Simulation summary

Task: estimate the PBE+D3(BJ) result for a 2D form of magnesium tin oxide (MgSn2O3) (C2/m) (2 monolayers).
Answer: electron affinity 3.12 eV

Q: What does HSE06 give for the (010) surface of SnGe2Te3 (Cm) (6.5 Å film)?
A: The electron affinity is 4.16 eV.

Q: What does r2SCAN give for AgO4I(100) surface (I-42m) (7.8 Å thin film)?
A: The electron affinity is 6.23 eV.

Task: estimate the r2SCAN result for In2GaAsSb2(010) surface (Imm2) (6.7 Å thin film).
Answer: electron affinity 4.59 eV

Task: estimate the PBEsol result for the (100) surface of HfTiO4 (Pmn21) (3.9 Å film).
Answer: electron affinity 3.26 eV

Task: estimate the LDA result for a 2D form of In3TeSeS (Cm) (3 monolayers) (remark: doubtful).
Answer: electron affinity 4.80 eV

Task: estimate the PBEsol result for ordered RbCl0.5I0.5(110) surface (P4/mmm) (5.8 Å thin film).
Answer: electron affinity 1.58 eV

Experimentally, SnO2 (P42/mnm) has an electron affinity of 4.5 eV.
Task: estimate the PBE0@PBE result for rutile SnO2(100) surface (11.9 Å thin film).
Answer: electron affinity 6.01 eV

Q: What does PBE give for the (010) facet of cadmium mercury zinc telluride (CdHgZnTe3) (Imm2) (4.6 Å thin film)?
A: The electron affinity is 3.68 eV.

In experiments on the (110) surface of AlSb (F-43m), the electron affinity is 3.65 eV (single crystal, (110) face, photoelectric threshold minus gap).
Q: What does HSE06 give for the (110) facet of aluminum antimonide (AlSb) (10.8 Å thin film)?
A: The electron affinity is 4.17 eV.

Task: estimate the r2SCAN+D3(BJ)-ATM result for CsKPtCl3Br3(11-20) surface (R3m) (11.2 Å thin film).
Answer: electron affinity 5.03 eV

Q: What does PBE give for a 2D form of Hf3TiSSe7 (Cm) (1-layer)?
A: The electron affinity is 5.17 eV.